Simulation summary

compound & space group & system & theory & remark & specific surface energy [J m⁻²] \\
\hline
C2GaMgV4 & P-6m2 & (11-20) slab, 5.8 Å film & DFT-PBEsol & - & 2.82 \\
BaGeLi2O4 & I-42m & (100) slab, 5.4 Å film & DFT (r2SCAN) & - & 0.80 \\
LuNbO6Sr2 & P2_1/c & (010) slab, 11.6 Å film & HISS & doubtful: it includes the strain energy of another functional's geometry & 1.28 \\
Sc2Ag2Al & Cmmm & (110) surface, 8.4 Å film & DFT (r2SCAN) & - & 1.54 \\
Al5Cu4Ni & P4/mmm & (101) slab, 11.6 Å film & DFT (LDA) & doubtful: it includes the strain energy of another functional's geometry & 1.73 \\
CN3Nb2Ta2 & P-3m1 & (11-20) slab, 7.7 Å film & hybrid DFT (HSE06) & doubtful: it includes the strain energy of another functional's geometry & 2.58 \\
Ga3LaRh & I4mm & (100) slab, 4.3 Å film & DFT (r2SCAN) & - & 1.23 \\
Ni2Se3 & R-3c & (0001) slab, 13.0 Å film & hybrid DFT (HSE06) & doubtful: it includes the strain energy of another functional's geometry & 0.04 \\
Rh2Co3Ni & P3m1 & (11-20) surface, 6.4 Å film & vdW-DF-cx & doubtful: it includes the strain energy of another functional's geometry & 3.08 \\
BiGa3 & P6_3/mmc & (0001) slab, 6.9 Å film & PET-OMat-S (machine-learned potential) & - & 0.32 \\
IrTa & I4_1/amd & (100) slab, 9.7 Å film & mBEEF & doubtful: it includes the strain energy of another functional's geometry & 3.09 \\
Ag2Al3Cu7 & Imm2 & (010) slab, 5.5 Å film & EAM (force field) & - & 1.50 \\
LiAlO2 & I41/amd & (110) surface, 6.9 Å film & DFT (LDA) & doubtful: it includes the strain energy of another functional's geometry & 2.33 \\
Nb6PtW & I4/mmm & (100) slab, 11.4 Å film & r2SCAN+SOC & doubtful: it includes the strain energy of another functional's geometry & 2.42 \\
NiRu4 & Immm & (001) slab, 13.1 Å film & r2SCAN+rVV10 & - & 3.23 \\
BiFO3S & P2_1/m & (110) slab, 7.6 Å film & DFT-PBEsol & - & 0.31 \\
AlO4W & P2_1/c & (010) slab, 4.5 Å film & DFT (r2SCAN) & - & 1.06 \\
Cl5NiRb2 & I4mm & (100) slab, 10.5 Å film & DFT-PBEsol & - & 0.14 \\
ordered CdS0.75Se0.25 & C2/m & (010) slab, 5.8 Å film & DFT-PBEsol & - & 0.79 \\
CaO2 & Immm & (001) surface, 9.1 Å film & PET-OMat-S (machine-learned potential) & - & 0.69 \\
CsHNaP & P3m1 & (11-20) slab, 10.2 Å film & MACE-MPA-0 (machine-learned potential) & - & 0.28 \\
AuCoS2 & P6_3/mmc & (11-20) slab, 8.3 Å film & WC & doubtful: it includes the strain energy of another functional's geometry & 0.84 \\
AlNb2Ru3 & P4/mmm & (110) slab, 8.7 Å film & DFT (r2SCAN) & - & 2.16 \\
ordered Hg0.6Zn0.4Te & I-4m2 & (100) slab, 8.9 Å film & HISS & doubtful: it includes the strain energy of another functional's geometry & 0.21 \\
Au2InSb & Pmmn & (100) slab, 6.5 Å film & MACE-MPA-0 (machine-learned potential) & - & 0.55 \\
Ba2NiO4 & I4/mmm & (001) surface, 19.3 Å film & r2SCAN+rVV10 & - & 0.51 \\
Au2Zn4Zr3 & C2/m & (001) slab, 14.0 Å film & DFT (r2SCAN) & - & 1.43 \\
Cs3H2F & Immm & (001) surface, 13.0 Å film & PET-MAD-S 1.6+D3(BJ) (machine-learned potential) & - & 0.30 \\
CaLa2Zn & Immm & (010) slab, 10.8 Å film & mBEEF & doubtful: it includes the strain energy of another functional's geometry & 0.60 \\
Ba5Bi2O2 & C2/m & (110) slab, 10.3 Å film & DFT (r2SCAN) & - & 0.41 \\
Hf2N4NbZr & I-4m2 & (100) slab, 6.7 Å film & hybrid DFT (HSE06) & doubtful: it includes the strain energy of another functional's geometry & 1.53 \\
AuZn2Zr & F-43m & (110) slab, 6.8 Å film & PET-OMat-S (machine-learned potential) & - & 1.16 \\